First-principles data

Task: estimate the DFT-r2SCAN result for orthorhombic Ba6Mg5Zn (Cmmm).
Answer: real permittivity ε′ at 633 nm -1.7 and ε″(633 nm) 14